ZrIBr2 (Ama2); r2SCAN+rVV10 shifted to the HSE06 gap; RI (long-wavelength limit) 3.23; n at 589 nm 1.56
InGeIrO6 (P-31c, trigonal); r2SCAN shifted to the HSE06 gap; RI (long-wavelength limit) 4.18; optical dielectric constant 18.8; n at 589 nm 0.46; birefringence Δn at long wavelengths 2.490; optical anisotropy Δn (589 nm) 0.917; photon energy at which the direct absorption coefficient reaches 1 μm⁻¹ 1.08 eV
Cs2Pb3 (C2/c, monoclinic); r2SCAN shifted to the HSE06 gap + spin-orbit coupling; RI (long-wavelength limit) 6.20
ZnTiMo(PO4)3 (R3c, rhombohedral); r2SCAN+U shifted to the HSE06 gap; RI (long-wavelength limit) 1.92; n at 589 nm 1.50